Computed values

compound & space group & system & theory & remark & result \\
\hline
TiSi & Pnma & neutral Si vacancy & PBEsol on r2SCAN geometries & not checked against measurements & E$_{form}$ vs. elemental bulk Si 3.01 eV \\
cleavage of the Si–O bond in the Ti silicate model cluster SiF$_{3}$-OTi(OH)$_{3}$ by aqueous HF in the presence of H$_{3}$O⁺ & - & 3 further explicit waters, etchant at 1 mol/L, its parts already together, associative path & r2SCAN-D4/SMD//B3LYP-D4 & this method missed its lab check; includes the metal's uptake of water; the metal may hold too few waters; forms with a further bridge, which can be much lower, were left out & Gibbs energy change ΔG for forming the prereaction complex from the separated reactants at 25 °C 6.5 kJ mol⁻¹; free energy of TS1 with respect to the isolated reactants at 25 °C (Si–F formation with 2 H transfers) 2.8 kJ mol⁻¹; G(first intermediate, adduct) − G(separated reactants) at 25 °C -29.6 kJ mol⁻¹; Gibbs free energy of TS2 (Si–O bond formation) relative to the separated reactants at 25 °C -8.4 kJ mol⁻¹; Gibbs free energy of the second intermediate (adduct) relative to the separated reactants at 25 °C -26.7 kJ mol⁻¹; G$_{rel}$ of the 3rd TS (Si–O bond scission with H transfer, T = 25 °C, zero at isolated reactants) 13.6 kJ mol⁻¹ \\
gas-phase dissociative ionization e⁻ + CoCp(CO)(CNMe) → CoCp(CO) + CNMe⁺ + 2 e⁻ & - & CNMe: methyl isocyanide & B2GP-PLYP-D3(BJ)//ωB97X-D3(BJ) & not checked against measurements; the double hybrid and the other functionals disagree & thermochemical onset at 0 K 13.76 eV \\
O(2×1)/Mo(110) with threefold-hollow adsorption at θ_O = 0.5 & - & surface O atom (bonded to 3 Mo, and to Hf of the adsorbate; 0.2 Å above the adsorbate-free surface's top heavy atom; one of 2 alike) beside reacted Hf(OtBu)4 (split into C12H27HfO3 (on O) and C4H9O (on Mo)), coverage 0.55 per nm² & r2SCAN on r2SCAN+rVV10 geometries & other products may be lower & Bader charge on O in the ground state -1.20 e; Bader charge of O with the core hole (hole charge included) -0.81 e; initial-state O 1s CLS range over like atoms (max − min) 0.07 eV \\
InGaZnO$_{4}$ (IGZO) & P2/m, no. 10 & $\mathrm{Co_{Ga}}$ center, Ga and Zn ordered in rows, charge -1, spin 3/2, about Cs symmetry, nucleus: Co with 5 O at 2.00 to 2.26 Å, part of the defect and with the most spin & PBEsol on HSE06 geometries & - & N↑ − N↓ in the atom's Voronoi cell 2.576 electrons \\
bixbyite indium(III) oxide & Ia$\bar{3}$, no. 206 & $\mathrm{As_{O}}$ center, net spin 0 μB at charge +3 and 1 μB at charge +2, in a metastable form at charge +3 & DD-r2SCAN & it has rearranged away from the named sites; one charge is never the lowest (negative U) & configuration coordinate displacement ΔQ for the +3/+2 transition 6.97 amu^½ Å; largest shift in atomic position between the relaxed +3 and +2 charge states 1.06 Å \\
Si-O bond breaking by H2O in the water-solvated SiF$_{3}$-OSiH$_{3}$ cluster model of SiO$_{2}$ & - & 2 further explicit waters, in pure water, associative path & ωB97M-V/C-PCM//B3LYP-D4 & this method missed its lab check; the change with temperature is unreliable & lg(k/s⁻¹) per bond from Eyring theory in pure H2O at 80 °C 6.1; lg(k/s⁻¹) per bond from Eyring theory in pure H2O at 160 °C 5.6 \\
IrSi (iridium monosilicide) & Pnma, no. 62 & $\mathrm{Br_{i}}$ center, another low site, Br next to 4 Ir and 5 Si, host Si/Ir displaced off the lattice sites, 1.07 Å from the nearest ideal Ir site & DFT (r2SCAN) & - & Br Bader charge -0.33 e; Br Bader volume 18.3 Å³ \\
rutile TiO2 & P42/mnm & Ni on Ti's site, charge -2, spin 1, about D2h symmetry, nucleus: Ni with 6 O at 2.04 to 2.05 Å, part of the defect and with the most spin & hybrid DFT (HSE06) & transition-metal guests' couplings missed their lab check; much of the isotropic part may be the PAW potential's error; the orbital term is left out, and may be large & Fermi contact term for ⁶¹Ni 71.2 MHz \\
Ni at the Σ27 (115)[1$\bar{1}$0] symmetric tilt grain boundary of fcc Cu & - & substituting for Cu, 1.0 solute atoms per nm² & PBEsol + Landauer transport & the same calculation in r2SCAN missed its lab check on pure metals' clean boundaries; may depend on the cell's size; the solute hardly binds there; the solute's site lies off the boundary plane; may not be converged; the boundary changed form in its last relaxation & change in specific resistance relative to the clean grain boundary 0.010 fΩ m²; specific resistance 0.131 fΩ m²; electron reflection coefficient R (mean) 12.9 %; conductance per area from the Landauer formula 0.9862 ×10¹⁵ S/m² \\
monoclinic gallium(III) oxide & - & $\mathrm{F_{O}}$-$\mathrm{Fe_{Ga}}$ associate, charge +1, spin 5/2, on the O site with 3 Ga at a mean 1.91 Å and the Ga site with 6 O at a mean 2.00 Å, about C1 symmetry, nucleus: O with 3 Ga at 1.87 to 2.14 Å and 1 Fe at 2.02 Å, 2.02 Å from the atom with the most spin & PBEsol on HSE06 geometries & - & isotropic part of the ¹⁷O hyperfine tensor -10.0 MHz; uniaxial hyperfine constant b of the oxygen-17 nucleus (A∥ = a + 2b) -2.81 MHz; oxygen-17 quadrupole coupling constant (QCC) -2.52 MHz; N↑ − N↓ in the atom's Voronoi cell 0.116 electrons \\
OH-terminated α-cristobalite SiO$_{2}$(101) with 4.9 single Si-OH groups per nm² & - & band of the Si-O stretch of OH bonded to Si (mixed with the bend of OH bonded to Si; motion of the slab's own bonds; 8 modes per cell) at the reacting site before the step In-O-H* + HfCl4 → In-O-HfCl3* + HCl (earlier: InMe3 binds at O-H and loses Me as CH4, then H2O replaces the grafted group's Me with OH, releasing CH4 (twice)), 1.6 nm² cell & r2SCAN+rVV10 & such values missed their lab check in r2SCAN+rVV10 & intensity-weighted mean harmonic frequency 940 1/cm; harmonic band position after H → D exchange 891 1/cm \\